DFT results

[DFT (r2SCAN)] Ba8Sn4S15 (Pca2_1): cohesive energy = 4.45 eV/atom
[DFT (r2SCAN)] BaSn5 (P6/mmm): cohesive energy = 3.34 eV/atom
[RPA] AlB2-type TiB2 (P6/mmm), on the r2SCAN structure: cohesive energy = 6.31 eV/atom; vs experimental value: cohesive energy 1860 kJ/mol
[DFT (r2SCAN)] Cu3Mg(OH)6Cl2 (P-3m1): cohesive energy = 3.81 eV/atom
[DFT (r2SCAN)] demicheleite-(Cl) (BiSCl) (Pnma): cohesive energy = 2.96 eV/atom
[DFT (r2SCAN)] antifluorite lithium telluride: cohesive energy = 3.00 eV/atom; vs experimental value: cohesive energy 2.97 eV per atom (heats of formation)
[DFT (r2SCAN)] alpha-chromium: cohesive energy = 3.47 eV/atom; vs experimental value: cohesive energy 396.6 kJ/mol (298 K)
[DFT (r2SCAN)] NaInO2 (sodium indate) (R-3m): cohesive energy = 4.16 eV/atom
[r2SCAN+rVV10] AlOCl (aluminum oxychloride) (Pmmn): cohesive energy = 5.33 eV/atom
[DFT (r2SCAN)] Ti3SiC2 (titanium silicon carbide) (P6_3/mmc): cohesive energy = 6.59 eV/atom
[r2SCAN+rVV10] PbCl2-type thorium disulfide: cohesive energy = 6.50 eV/atom; vs experimental value: cohesive energy 6.15 eV per atom (heats of formation)
[r2SCAN+rVV10] mixed-valence perovskite CsAuCl3: cohesive energy = 3.03 eV/atom
[r2SCAN+rVV10] NbF5 (niobium pentafluoride) (C2/m): cohesive energy = 5.23 eV/atom
[DFT (r2SCAN)] hexagonal chromium monohydride (P6_3/mmc): cohesive energy = 2.86 eV/atom
[DFT (r2SCAN)] orthorhombic lanthanum ferrite (Pnma): cohesive energy = 6.21 eV/atom
[DFT (r2SCAN)] ThCr2Si2-type LaPd2As2: cohesive energy = 4.56 eV/atom